Calculations on the N_O defect in a-Ga-Zn-O (Ga/Zn = 1/2) (in place of an O atom that had two Ga neighbors at 1.86 and 1.88 Å and one Zn neighbor at 1.96 Å) with HISS (remark: a learned potential made the glass; not checked against measurements, and a related check on crystals missed; one site in one model) yield an energy of the oxygen vacancy filling reaction with half a molecule of N2 (defect charge 0 unfilled and -1 filled, Fermi level at the conduction band minimum, negative if favoured) of -1.48 eV and an energy of the oxygen vacancy filling reaction with half a molecule of N2 (defect charge +2 unfilled and -1 filled, Fermi level at the conduction band minimum, negative if favoured) of -3.22 eV.
Calculations on the P_i defect in ordered ZnSe0.25S0.75 (space group P-43m) (ordered alloy, chemical potentials referenced to the elemental phases) with r²SCAN with HSE06 band edges (remark: a lower state may be missing; not checked against measurements) yield a defect formation energy at mid-gap of 3.31 eV and a favored charge state for the Fermi level at the gap center of 0.00 e.
With HSE06-D3//r²SCAN+rVV10, we obtain for atomic N adsorbed on GaN(0001), with H on three in four of the top Ga atoms (areal density of adsorbates: 0.95 nm⁻²) (remark: not checked against measurements; the slab has an unscreened polarization field; at best metastable, as a reacted form is lower in r2SCAN+rVV10; a bond of the surface opens) an adsorption energy (negative if bound) of -1.40 eV and an adsorption energy per half N2 molecule consumed, free N2 as reference of 3.51 eV.
Calculations on the ligand transfer F* + Zn(CH3)2 → CH3* + ZnF(CH3), which hands CH3 to a top Ga atom (originally bonded to 5 F) on fivefold-coordinated site on GaF3(01-12) (in-plane supercell area: 2.01 nm2) with r²SCAN+rVV10 yield a Bader atomic charge of the reacting gallium atom in the transition-state structure of 2.18 e, a Bader atomic charge of the reacting fluorine atom in the transition-state structure of -0.74 e, a Bader atomic charge of the reacting zinc atom in the transition-state structure of 0.97 e and a Bader atomic charge of the reacting carbon atom in the transition-state structure of -0.40 e.
With RPBE//rev-vdW-DF2, we obtain for the dissociation step *IrO(CH2CHCH2) → *IrO + *CH2CHCH2 on the (100) facet of Ir (remark: this method puts whole depositions too far uphill) a ΔE of reaction with adsorbates at infinite separation of -1.20 eV.
Calculations on CH2CH* dissociation to CH2C* + H* on the (110) face of Al-terminated D0₂₃ (ZrAl3-type) ZrAl3 with rev-vdW-DF2 (remark: this method missed its lab check) yield an activation energy (Ea) relative to the adsorbed reactant state of 0.80 eV.
Calculations on interstitial H in amorphous In-Si-Zn oxide (In:Si:Zn = 3:1:2) (145-atom sample no. 3) with DD-PBE0 + transition-state theory with r²SCAN prefactors (remark: a learned potential made the glass; the activation energy is too high, to judge by measurements on In-Ga-Zn oxides) yield a log₁₀(D / cm² s⁻¹) at 100 °C for EF = E_CBM, including trapping at q = -1 of -19.6, a log₁₀(D / cm² s⁻¹) at 200 °C for EF = E_CBM, including trapping at q = -1 of -15.7, a log₁₀(D / cm² s⁻¹) at 300 °C for EF = E_CBM, including trapping at q = -1 of -13.2 and a log₁₀(D / cm² s⁻¹) at 400 °C for EF = E_CBM, including trapping at q = -1 of -11.4.
Calculations on a Zn atom (bonded to 4 O; 3.88 Å from the defect) at interstitial H (charge -1; as H on metal; nearest metals Zn at 1.7 Å, Zn at 1.7 Å, Zn at 2.5 Å, Zn at 2.7 Å and In at 3.0 Å) in non-crystalline In–Ga–Zn oxide with [In]:[Ga]:[Zn] = 2:1:3 with DFT-r2SCAN (remark: not checked against measurements; a learned potential made the glass; usually not the lowest form at this charge; includes a lasting rearrangement of the glass; without the cell's charged background, about 0.2 eV higher per unit of positive charge; with the core hole its sign may differ) yield a Zn 1s XPS binding energy shift (initial-state approximation) referenced to the mean of all Zn sites in the defect-free film of 0.34 eV and a Zn 1s binding energy shift in the initial-state approximation, relative to the same atom without the defect of 0.16 eV.
Calculations on the gas-phase dissociation AsMe2(OSiMe3) → AsMe(OSiMe3) + CH3 with PBE0-D3(BJ)//ωB97X-D3(BJ) (remark: not checked against measurements) yield a bond dissociation energy at 0 K of 2.66 eV.
Calculations on Ni(CH3N(CH3)CH2C(CH3)O)(dmap) adsorbed on Al/Ni-terminated NiAl(110) precovered with 4.9 Al(CH3) per nm² (1.64 nm² cell, dmap: 1-dimethylamino-2-propoxide) with r²SCAN+rVV10//rev-vdW-DF2 (remark: the same calculation in rev-vdW-DF2 missed its lab check on clean surfaces; close to its periodic image, so may depend on the cell's size) yield a ΔEf (vs. Ni(s), CH4(g), H2O(g), NH3(g), H2(g)) of 10.14 eV and an adsorption energy difference from the bare surface (positive if weaker) of 1.78 eV.
Calculations on the etch step (*Ge)(*GeH)2GeF + HF(g) + H2O(g) → (*GeH)2GeF2 + *GeH + H2O(g) (HF breaking the Ge-Ge back bond, with H2O as the proton's relay) on H-terminated Ge(110) (one H per surface Ge atom) (lateral cell size: 1.36 nm²) with HSE06-D3(BJ)//r²SCAN+rVV10 (remark: not checked against measurements) yield a total adsorption energy of the two co-adsorbed reactants (negative for exothermic adsorption) of -0.89 eV, an E_rxn (non-interacting products minus non-interacting reactants) of 0.13 eV, a reaction energy ΔEr (free reactants to adsorbed products, desorption excluded) of 0.07 eV and an energy required to desorb the volatile reaction product of 0.05 eV.
Calculations on a single Ru adatom at a close-packed step on vicinal Pd(100) with RPBE (remark: the same calculation in r2SCAN+rVV10 missed its lab check on metal adatoms; the adatom is metastable, as it's lower once it enters or rearranges the surface; the slab's magnetism may be an artefact) yield an adsorption energy at the step foot, relative to the free atom (negative = bound) of -4.440 eV.
Calculations on the reaction Rh(MeCp)(chd)* → Rh(cyclo[C(CH2)CHCHCHCH])(chd)* + H* on Rh(211) precovered with 1.7 (MeCp) per nm² (1.78 nm² cell, chd: 1,3-cyclohexadiene) with RPBE//rev-vdW-DF2 (remark: the layer has a lower arrangement that the search missed) yield a transition-state energy relative to the gas-phase reactant of 1.09 eV and a ΔETS relative to the clean surface (gas-phase reference for both) of 0.58 eV.
With RPBE//rev-vdW-DF2, we obtain for the reaction Mo((CH3)3CN)2(N(CH3)2)2* → Mo((CH3)3CN)(N(CH3)2)2* + (CH3)3CN* on Si-terminated tetragonal MoSi2(112) precovered with 2.4 N(CH3)2 per nm² (periodic surface cell of 1.65 square nanometres) (remark: the surface itself rearranges; the layer rearranges into a higher form than its reference, and a lower one may exist; the reactant is unbound in this method, so this means little) an activation energy (Ea) relative to the adsorbed reactant state of 2.62 eV.
Calculations on the Ag_Si defect in 3C-silicon carbide (3C polytype, charge -2, spin 1/2, about C3v symmetry, nucleus: C with 3 Si at 1.80 to 1.81 Å and 1 Ag at 2.15 Å, 3.51 Å from the atom with the most spin, mean of 3 alike) with DD-PBE0 on HSE06 geometries yield a ¹³C Fermi contact term a of 3.71 MHz, a ¹³C anisotropic hyperfine parameter b (A∥ = a + 2b) of 5.23 MHz and an atomic spin population (Voronoi partitioning) of 0.053 electrons.
Calculations on Au on Ti's site in tetragonal SrTiO3 (space group I4/mcm) (charge -2, spin 1/2, about C1 symmetry, nucleus: Ti with 6 O at 1.84 to 2.09 Å, 3.92 Å from the atom with the most spin) with DD-PBE0 on HSE06 geometries (remark: this charge is never the stable one; some of the distortion may be the host's own) yield an atomic spin population (Voronoi partitioning) of 0.022 electrons.
With r²SCAN molecular dynamics, we obtain for one impact of a neutral 25 eV Ar atom on amorphous Al2O3 with no surface termination (0° off-normal, 0 K slab, initial line of flight 0.79 Å from O (z = 0.6 Å) and 0.88 Å from Al (z = 1.2 Å), depth z positive into the slab from the outermost host atom) (remark: one trajectory, not a mean; a learned potential made the glass) a lattice kinetic energy of the slab at time 1.2 fs of 0.00 eV, a lattice kinetic energy of the slab at time 7.1 fs of 0.00 eV, a lattice kinetic energy of the slab at time 13.1 fs of 0.06 eV, a lattice kinetic energy of the slab at time 19.5 fs of 1.98 eV, a lattice kinetic energy of the slab at time 27.5 fs of 7.02 eV and a lattice kinetic energy of the slab at time 31 fs of 10.09 eV.
Calculations on F on O's site next to S on O's site in α-quartz SiO2 (space group P3221) (charge 0, spin 1/2, about C1 symmetry, nucleus: O with 2 Si at 1.60 to 1.61 Å, 2.97 Å from the atom with the most spin) with PBEsol on HSE06 geometries (remark: this charge is never the stable one) yield an isotropic part of the ¹⁷O hyperfine tensor of -55.3 MHz, a ¹⁷O anisotropic HFCC A_aniso (A∥ = A_iso + 2A_aniso) of -6.99 MHz, an electric quadrupole interaction constant eQV_zz/h of O-17 of -5.42 MHz and an atomic spin population (Voronoi partitioning) of 0.084 electrons.
With B3LYP-D4/C-PCM, we obtain for the third intermediate in the aqueous cleavage of the B-N bond of B(NH2)2-NHB(NH2)2 (a cluster model of boron nitride) by water (3 further explicit waters, in pure water, associative path; at this point: adduct) a B–N(leaving group) distance of 1.656 Å, a length of the new B-O bond of 1.483 Å and an angle of the new bond relative to the bond to the leaving group of 106 degrees.
Calculations on the aqueous oxidation of the Si-As bond of SiH2(OH)-AsH2 (a cluster model of arsenic-doped silicon) by H2O2 with F⁻ (3 extra explicit H2O, preassociated etchant at 1 mol/L, multistep oxidation) with LC-ωPBE-D3(BJ)/SMD//B3LYP-D4 (remark: this method missed its lab check) yield a Gibbs free energy of activation ΔG‡ at 25 °C for the greatest climb from the reactants or any previously reached minimum of 100.9 kJ mol⁻¹ and a log10 k (Eyring, per bond, k in s⁻¹, 25 °C, 1 M preassociated etchant) of -4.9.
Calculations on the elementary step HCOOH* → CHOH* + O* on Ru(10-15) precovered with 1.8 cyclopentadienyl groups per nm² (periodic surface cell of 1.69 square nanometres) with harmonic transition-state theory on optB88-vdW//rev-vdW-DF2 (remark: the same calculation in rev-vdW-DF2 missed its lab check on clean surfaces' barriers; any barrier to entering the layer is left out) yield a log10 of the reactive sticking probability at 300 °C, assuming no blocking by the layer of -0.6.
Calculations on the first intermediate in the aqueous cleavage of the Al-N bond of AlCl2(H2O)-NHAl(OH)2(H2O) (a cluster model of AlN) by HF2⁻ (3 further explicit waters, etchant at 1 mol/L, a path on which the metal first binds the new group; at this point: with the bond whole and a new group other than water on the metal) with ωB97M-V/SMD//B3LYP-D4 yield an Al-N WBO (bond to leaving group) of 0.39, a q_IAO(central Al) of 1.23 e, an IAO atomic charge on the departing N atom of -1.04 e and an Al–F Wiberg index for the newly created bond of 0.41.
Calculations on the reaction SiH4* → SiH3* + H* on Si-terminated Mo3Si(110) precovered with 8.9 Cl per nm² (1.35 nm² cell) with optB88-vdW//rev-vdW-DF2 (remark: the same calculation in rev-vdW-DF2 missed its lab check on clean surfaces' barriers; the layer rearranges into a higher form than its reference, and a lower one may exist) yield an activation energy (Ea) relative to the adsorbed reactant state of 1.36 eV, a reverse reaction barrier with respect to separately adsorbed products of 0.60 eV and a transition-state energy relative to the gas-phase reactant of 1.16 eV.
Calculations on the N_O–P_Si complex in zircon-type ZrSiO4 (charge +1, spin 1/2, about Cs symmetry, nucleus: O with 1 P at 1.54 Å and 2 Zr at 2.24 to 2.37 Å, 2.65 Å from the atom with the most spin, mean of 2 alike) with DFT-HSE06 yield a ¹⁷O principal hyperfine coupling constant (smallest in magnitude) of 2.23 MHz, a ¹⁷O A-tensor eigenvalue of intermediate magnitude of 2.45 MHz, a ¹⁷O principal hyperfine coupling constant (largest in magnitude) of -13.9 MHz and a core-polarization contribution to the ¹⁷O isotropic hyperfine coupling constant of 4.13 MHz.